First-principles data

According to r²SCAN+rVV10, the band of the rock of CH3 bonded to N (mixed with the antisymmetric deformation of CH3 bonded to N; the highest in wavenumber of 3 such; one mode per cell) at the reacting site after the step N-H* + Mo(NtBu)2(NMe2)2 → N-Mo(NtBu)2(NMe2)* + HNMe2 on β-phase Si<sub>3</sub>N<sub>4</sub> (0001) surface with areal densities of 6.0 NH<sub>2</sub>/nm² and 6.0 NH/nm² (1.5 nm² cell) (remark: such values missed their lab check in r2SCAN+rVV10; the product may have lower forms) has a harmonic vibrational wavenumber ν̃ of 1263 cm-1.
According to r²SCAN on HSE06 geometries, Cu on Zn's site next to S on O's site in wurtzite ZnO [P63mc] (charge +1, spin 1, about Cs symmetry, nucleus: S with 1 Cu at 2.24 Å and 3 Zn at 2.29 Å, part of the defect, 2.24 Å from the atom with the most spin) (remark: another electronic state than HSE06's; the isotropic part lacks core polarization) has an isotropic component of the sulfur-33 hyperfine interaction of 25.4 MHz and an anisotropic ³³S hyperfine parameter b (A∥ = a + 2b) of 14.9 MHz.